DFT results

[HSE06 on r2SCAN geometries] InGaZnO4 in a low-density amorphous state at 5.53 g/cm³, Zn atom (bonded to 4 O; 2.69 Å from the defect) at interstitial H (charge +1; as a hydroxyl; nearest metals In at 2.6 Å, Zn at 2.7 Å, In at 2.8 Å, Ga at 3.0 Å and In at 3.1 Å) (remark: such values missed their lab check; a learned potential made the glass; the sign means little, as η is near 1): nuclear quadrupole coupling constant C_Q of ⁶⁷Zn = 12.7 MHz